Calculations on K2LiPaS4 (P2/m) with r2SCAN yield an electronic band gap at the r2SCAN level without SOC of 1.91 eV.

With r2SCAN, we obtain for Cs₂Ga₃ (I4/mmm, no. 139) an electronic band gap at the r2SCAN level without SOC of 0.06 eV.

With r2SCAN, we obtain for Ca₂Cd₃O₅ (C2/m, no. 12) an electronic band gap at the r2SCAN level without SOC of 1.51 eV.

With r2SCAN, we obtain for ThMgAsN (R-3m) an electronic band gap at the r2SCAN level without SOC of 1.64 eV.

Calculations on Cl₆CsIn₂La (R3, no. 146) with r2SCAN yield an electronic band gap at the r2SCAN level without SOC of 3.52 eV.

With r2SCAN, we obtain for AlAsOYb (Pmc2₁, no. 26) an electronic band gap at the r2SCAN level without SOC of 0.16 eV.

Calculations on H₃MgN₂Rb (Pnma, no. 62) with r2SCAN yield an electronic band gap at the r2SCAN level without SOC of 2.42 eV.

Calculations on MgZnSe2 (Pmn21) with r2SCAN yield an electronic band gap at the r2SCAN level without SOC of 2.54 eV.

Calculations on CsH₄NO (C2/m, no. 12) with r2SCAN yield an electronic band gap at the r2SCAN level without SOC of 4.48 eV.

Calculations on sodium arsenide (Na₃As) (P6₃/mmc, no. 194) with r2SCAN yield an electronic band gap at the r2SCAN level without SOC of 0.68 eV.

With r2SCAN, we obtain for C₁₅H₂₀O₃ (P1̄, no. 2) an electronic band gap at the r2SCAN level without SOC of 4.47 eV.

With r2SCAN, we obtain for GaGeLi₃O₅ (Pna2₁, no. 33) an electronic band gap at the r2SCAN level without SOC of 4.14 eV.

With r2SCAN, we obtain for K₆SeTe₂ (Immm, no. 71) an electronic band gap at the r2SCAN level without SOC of 2.56 eV.

Calculations on MoNa₂O₆Se (P2₁3, no. 198) with r2SCAN yield an electronic band gap at the r2SCAN level without SOC of 4.04 eV.

Calculations on GeNa₂S₄Zn (I4̄, no. 82) with r2SCAN yield an electronic band gap at the r2SCAN level without SOC of 3.07 eV.

Calculations on AuScSe₂ (R3̄m, no. 166) with r2SCAN yield an electronic band gap at the r2SCAN level without SOC of 0.87 eV.